First-principles data

corundum-type gallia(0001) slab, 4.5 Å film; HSE06@PBE; ionization energy: 7.47 eV